Computed values

crystal; symmetry; case; theory; remark; result
Sc2Ni3Si; P63/mmc; -; DFT-HSE06; doubtful: it includes the strain energy of another functional's geometry; formation energy from the elements -0.73 eV per atom
LiSr4Fe3O12; Im-3m; -; DFT-PBEsol; doubtful; spin polarization near the Fermi level 13.30 %
HP3-SiS2; -; point defect Mo(Si), 1 in every 8 substituted; DFT-HSE06; -; "theoretical widest gap in the density of states around E_F 1.419 eV; theoretical E_gap (HOMO-LUMO) 1.189 eV"
orthorhombic Hf2NiC; Cmcm, No. 63; (110) slab, film thickness 9.8 Å; DFT-r2SCAN; -; density of electronic states g(E) within roughly 0.2 eV on either side of the Fermi level 0.594 states/eV per atom